DFT results

[rev-vdW-DF2] extra S atom at an interstitial site inside free-standing Janus monolayer MoSSe in the 2H phase (remark: the same atoms are lower as another defect; such values missed their lab check): transition level above valence band (+2/+1) = -0.39 eV, transition level below conduction band (+2/+1) = 2.00 eV, transition level relative to the vacuum level (+2/+1) = -6.25 eV, transition level above valence band (+1/0) = 0.22 eV, transition level below conduction band (+1/0) = 1.39 eV, transition level relative to the vacuum level (+1/0) = -5.64 eV
[DD-r²SCAN] 4H-carborundum, H_i-V_C pair, ground-state structure at each charge state q (remark: not checked against measurements): transition level above valence band (+3/+1) = 0.95 eV, pressure coefficient of the transition level's height above the valence band (+3/+1) = -6 meV/GPa, pressure coefficient of the transition level's depth below the conduction band (+3/+1) = 9 meV/GPa
[HSE] α-quartz SiO2 in P3221, C on Si's site next to a vacancy of O, in its lowest form at each charge (remark: not checked against measurements): transition level above valence band (-1/-2) = 7.42 eV
[rev-vdW-DF2] rhenium atom replacing zirconium in a free-standing 1T-ZrS2 monolayer (remark: such values missed their lab check): transition level above valence band (0/-1) = 1.05 eV, transition level below conduction band (0/-1) = 0.09 eV, transition level relative to the vacuum level (0/-1) = -5.55 eV, transition level above valence band (-1/-2) = 1.43 eV, transition level below conduction band (-1/-2) = -0.29 eV, transition level relative to the vacuum level (-1/-2) = -5.16 eV